Within PBE0-D3(BJ)//ωB97X-D3(BJ), the gas-phase dissociative electron attachment e⁻ + GeCpMe3 → GeCpMe2⁻ + CH3 (remark: not checked against measurements) is found to have a thermochemical reaction threshold ΔE(0 K) of 1.65 eV. Within ωB97M-V//ωB97X-D3(BJ), the gas-phase dissociative ionization e⁻ + PtCl2(PMe3) → PtCl2 + PMe3⁺ + 2 e⁻ (remark: not checked against measurements) is found to have a thermochemical reaction threshold ΔE(0 K) of 10.82 eV.